We ran SG4 on a trigonal ScCsGeBr₆(112̄0) slab (space group P312, No. 149) (d_slab = 3.5 Å) and found that its ionization energy is 6.23 eV. When a monoclinic Ba₂GeO₂S₂(010) slab (space group P2₁/m, No. 11) (d_slab = 15.3 Å) is calculated with PBEsol, the EA is 2.78 eV. When a neutral missing indium atom (site 1 of 4) in monoclinic ordered InTe₀.₂₅S₀.₇₅ (space group Pm, No. 6) (32-atom host supercell, chemical potentials taken from the elemental phases) is calculated with PET-MAD-S 1.6 (machine-learned potential), the E_f is 3.14 eV. When a tetragonal GaNi₂Sc₃(101) slab (space group P4/mmm, No. 123) (d_slab = 12.0 Å) is calculated with HISS, the E_vac − EF is 3.63 eV. When a neutral H vacancy in Sr4N2HBr (space group R-3m) (32-atom cell) is calculated with PBEsol, the net magnetic moment of the simulation cell (spin only) is 1 μ_B and the maximum local spin moment is 0.026 μ_B. We ran PET-OMat-S (machine-learned potential) on a neutral tellurium interstitial in tetragonal La₄AsTe₇ (space group P4̄m2, No. 115) (24-atom host supercell, chemical potentials taken from the elemental phases) and found that its E_f is 3.31 eV. We ran PBEsol on a tetragonal Pd₄Cr(110) slab (space group I4/m, No. 87) (d_slab = 4.3 Å) (remark: not the ground state) and found that its average DOS within approximately ±0.2 eV of the Fermi level is 1.247 states/eV per atom, its electron spin polarization in an energy window around EF is 53.42 % and its maximum local spin moment is 2.987 μ_B. We ran LDA on orthorhombic Al₄CaBaSe₄Te₄ (space group C222, No. 21) and found that its mh* (harmonic average over directions) is 0.570 m₀. We ran r2SCAN on triclinic Ga₅AlN₅P (space group P1, No. 1) and found that its V/N is 12.5 Å³ per atom. We ran HISS on a trigonal NaKTeBr₆(112̄0) slab (space group P312, No. 149) (d_slab = 11.0 Å) and found that its calculated energy band gap is 2.23 eV. We ran LDA on an oxygen atom occupying a nitrogen lattice site (site 3 of 4) in monoclinic Al₂InN₂P (space group Cm, No. 8) (sublattice concentration 1/12) (remark: doubtful: it includes the strain energy of another functional's geometry) and found that its substitution energy is -1.28 eV. When a hexagonal Al₂Pd₄YCa(112̄0) slab (space group P6̄m2, No. 187) (d_slab = 10.8 Å) is calculated with HSE06, the calculated energy band gap is 0.00 eV. We ran HSE06 on an orthorhombic Bi₂SSe₂(001) slab (space group Pnma, No. 62) (d_slab = 17.3 Å) and found that its mean nearest-neighbour (NN) spacing is 2.698 Å, its slab thickness between the outermost nuclei is 15.78 Å and its minimum atomic pair distance r_min is 2.547 Å. When a neutral missing nickel atom (next to 4 Cu and 8 Ni) in monoclinic CuNi₃ (space group C2/m, No. 12) (Cu-rich limit, 36-atom supercell) is calculated with PBEsol, the E_f is 1.53 eV. When the (001) surface of NiAuSn3 (space group P21/c) (8.4 Å film) is calculated with HISS, the calculated energy band gap is 0.00 eV. When an arsenic atom occupying an oxygen lattice site (site 1 of 4) in monoclinic ZnCuP₂O₇ (space group C2, No. 5) (sublattice concentration 1/28) is calculated with PBEsol, the substitution energy is 4.66 eV. When hexagonal In₂MnTi₆ (space group P6̄2m, No. 189) is calculated with r2SCAN-L, the average DOS within approximately ±0.4 eV of the Fermi level is 1.131 states/eV per atom. When rhombohedral Lu₄Ca₃O₉ (space group R3, No. 146) is calculated with PBEsol, the average electronic part of the relative permittivity is 4.056 and the long-wavelength index of refraction (isotropic average) is 2.014. When trigonal Al₃AgTi₂ (space group P3m1, No. 156) is calculated with PET-OMat-S (machine-learned potential) (remark: without LO-TO splitting), the highest optical phonon frequency at Γ is 296 1/cm. When the (100) surface of Si3C2Ge (space group Pmn21) (9.3 Å film) is calculated with HSE06 (remark: doubtful: this k-mesh is coarse for a metal), the ionization energy is 5.27 eV. When the (010) surface of Sc5TiAs6 (space group C2/m) (17.0 Å film) is calculated with r2SCAN+SOC, the calculated energy band gap is 0.00 eV. We ran r2SCAN on trigonal WTiCrN₃ (space group P3m1, No. 156) and found that its unit cell dimension a is 2.825 Å and its c lattice constant is 8.153 Å. We ran HSE06 on a vanadium atom occupying a niobium lattice site in trigonal NbTaC (space group P3m1, No. 156) (doped with 11.1% vanadium) and found that its average DOS within approximately ±0.4 eV of the Fermi level is 0.199 states/eV per atom. We ran HISS+SOC on a cubic SnAuYCa(110) slab (space group F4̄3m, No. 216) (d_slab = 10.3 Å) (remark: doubtful: it includes the strain energy of another functional's geometry) and found that its surface energy γ is 0.73 J/m².